Computed values

- a-InGaZnO<sub>4</sub> (low density, 4.75 g/cc), Ga atom (neighbours O at 1.80, 1.81 and 1.91 Å; nearest metal Ga at 2.97 Å; 1.84 Å from the defect) with the most spin in its sphere at an O vacancy (charge +1; the missing O was bonded to 1 In and 2 Ga; nearest metals In at 1.7 Å, Ga at 1.8 Å, Ga at 2.3 Å, Ga at 3.2 Å and Ga at 3.6 Å): LAK on r2SCAN geometries (remark: a learned potential made the glass; this form is never the stable one in HSE06) s-projected atomic spin population (PAW sphere) 0.063 electrons, p-electron spin moment of the atom within its PAW sphere 0.078 electrons, d spin density integrated over the atom's PAW sphere 0.009 electrons